First-principles data

PBEsol on HSE06 geometries predicts that a pair made of a N-on-O substitution and a N-on-O substitution in hexagonal lanthanum oxide (charge +3, spin 1/2, on the O site with 4 La at a mean 2.39 Å and the O site with 4 La at a mean 2.39 Å, about Ci symmetry, nucleus: La with 6 O at 2.34 to 2.64 Å and 1 N at 2.99 Å, 2.99 Å from the atom with the most spin, mean of 2 alike) (remark: the isotropic part lacks core polarization) has an isotropic ¹³⁹La hyperfine coupling a of -1.68 MHz and an axial ¹³⁹La hyperfine coupling b (A∥ = a + 2b) of -0.20 MHz.